Calculated properties

ordered Ba₀.₅Sr₀.₅Zr₀.₅Ti₀.₅O₃ (F4̄3m, No. 216) was studied in DFT-PBEsol (remark: doubtful: the cell and its end members may not have kept one structure), where its mixing energy relative to Ba₂ZrTiO₆ and Sr₂ZrTiO₆ in the Fm3̄m structure equals 4.022 meV/atom.